According to BEEF-vdW, Co substituting for Cu in Rh2PtCuAl8 (C222) (1 in 4) (remark: doubtful: it includes the strain energy of another functional's geometry) has a substitution energy of 0.12 eV. At the r²SCAN level, Ge substituting for Ga in ZnGaNO (Pca21) (1 in 8) (remark: doubtful) shows a substitution energy of 1.73 eV. At the r²SCAN level, Hf-site Mn (Mn_Hf) in Hf₂Ni₃Cu₄ (No. 12) (substituted fraction x = 1/8) shows a substitution energy of 1.29 eV. At the r²SCAN level, Ag-site In (In_Ag) in AgCu₆ (No. 148) (substituted fraction x = 1/4) shows a substitution energy of -0.31 eV. At the GGA-PBEsol level, Ti-site Rh (Rh_Ti) in AlB2-type titanium diboride (No. 191) (substituted fraction x = 1/8) shows a substitution energy of 4.04 eV. According to PET-OMAD-S (machine-learned potential), In-site Ge (Ge_In) (site 1 of 2) in Pd₃InAs (No. 1) (substituted fraction x = 1/6) has a substitution energy of 0.05 eV. At the GGA-PBEsol level, S-site As (As_S) (2-fold site) in Au₅BiS₄ (No. 2) (substituted fraction x = 1/12) shows a substitution energy of 0.85 eV. According to MS1, Sn substituting for Si in NiSi (Pmmn) (1 in 16) (remark: doubtful: it includes the strain energy of another functional's geometry) has a substitution energy of 1.50 eV. At the r2SCAN+rVV10 level, Ba substituting for Sr in Sr2PdCuAs2 (P-6m2) (1 in 8) shows a substitution energy of 0.17 eV. According to HSE, Zn substituting for Al in HfAlC2 (P4/mmm) (1 in 8) has a substitution energy of 2.25 eV. At the HSE level, Co-site Fe (Fe_Co) in Nb₂CoSi₂ (No. 12) (substituted fraction x = 1/6) (remark: doubtful: it includes the strain energy of another functional's geometry) shows a substitution energy of 0.99 eV. According to HSE, Rh-site Ni (Ni_Rh) in HfRh₂Ga (No. 139) (substituted fraction x = 1/16) has a substitution energy of 1.44 eV. At the GGA-PBEsol level, Zr-site Nb (Nb_Zr) in Zr₂CoZn (No. 123) (substituted fraction x = 1/16) shows a substitution energy of 0.69 eV. At the PET-OMAD-S (machine-learned potential) level, Al-site Ge (Ge_Al) (6-fold site) in Cu₂Al₃ (No. 164) (substituted fraction x = 1/18) shows a substitution energy of 0.88 eV. According to r²SCAN, P-site S (S_P) in SrRh₂P₂ (No. 139) (substituted fraction x = 1/10) has a substitution energy of 0.04 eV. At the GGA-PBEsol level, S-site Ge (Ge_S) (site 4 of 5) in zinc sulphide (ZnS) (No. 8) (substituted fraction x = 1/20) (remark: doubtful) shows a substitution energy of 3.89 eV.